Calculated properties

1. monoclinic HgSi2H6 in P21/c, #14: r²SCAN+D4 E_latt (no dispersion correction) 40.3 kJ mol⁻¹